| Crystal | Space group | Theory | Remark | Result |
|---|---|---|---|---|
| monoclinic ordered SiTe1.5S0.5 | Cm, monoclinic | rVV10 | - | hole effective mass (harmonic mean over directions) 1.235 m₀; highest phonon frequency at q = 0 for the cell used in the calculation 484.3 1/cm |
| RbVOBr2Cl2 | C2 | SOGGA | doubtful | hole effective mass (harmonic mean over directions) 3.408 m₀ |
| Na3As | Pm-3m | WC | doubtful: the gap is so narrow that the bands may be inverted | hole effective mass (harmonic mean over directions) 1.275 m₀ |
| orthorhombic KCd2InSe2S2 | Fmm2, orthorhombic | DFT-PBEsol | - | hole effective mass (harmonic mean over directions) 0.456 m₀; arithmetic mean of the Voigt and Reuss shear moduli 8.98 GPa; modulus of elasticity (Hill average) 24.70 GPa; Hill-averaged Poisson ratio 0.376; longitudinal wave velocity of the polycrystalline aggregate 3.201 km/s |
| rhombohedral Na2CaSnCl6 | R3, rhombohedral | TASK | - | hole effective mass (harmonic mean over directions) 3.085 m₀ |
| monoclinic SrSnSb2O8 | C2/m, monoclinic | DFT-r2SCAN | doubtful: two programs disagree under PBEsol | hole effective mass (harmonic mean over directions) 2.582 m₀ |
| KLi2F3 | Immm | AM05 | - | hole effective mass (harmonic mean over directions) 2.342 m₀; arithmetic mean of the Voigt and Reuss shear moduli 30.35 GPa; modulus of elasticity (Hill average) 76.34 GPa; Hill-averaged Poisson ratio 0.258; longitudinal wave velocity of the polycrystalline aggregate 6.004 km/s |
| Rb4KAgTe2H2 | I4/mmm | DFT (LDA) | - | hole effective mass (harmonic mean over directions) 0.455 m₀ |
| rhombohedral Mg2HgZn2Te5 | R3m, rhombohedral | r²SCAN+D3(BJ)+SOC | - | hole effective mass (harmonic mean over directions) 0.203 m₀ |
| tetragonal Rb2Mg2AsBi | P4mm, tetragonal | DFT-HSE06 | doubtful | hole effective mass (harmonic mean over directions) 0.477 m₀ |
| monoclinic InAl4Sb2P3 | Cm, monoclinic | DFT-HSE06 | doubtful | hole effective mass (harmonic mean over directions) 0.360 m₀ |
| rhombohedral Cs3K2AgSb2 | R-3m, rhombohedral | DFT-r2SCAN | doubtful | hole effective mass (harmonic mean over directions) 1.242 m₀ |